We ran r2SCAN+rVV10 on the band of the O-H stretch of weakly hydrogen-bonded OH bonded to Si (the higher in wavenumber of 2 such; 2 modes per cell) at the reacting site before the step O-SiMe3* + AlCl3 → O-AlCl2* + SiMe3Cl (earlier: SiMe3(NMe2) binds at O-H and loses NMe2 as HNMe2) on OH-terminated α-cristobalite SiO2(101) with 4.9 single Si-OH groups per nm² (1.6 nm² cell) (remark: such values missed their lab check in r2SCAN+rVV10; rough for a hydrogen-bonded group) and found that its Morse-estimated fundamental ν_01 is 3557 cm^-1.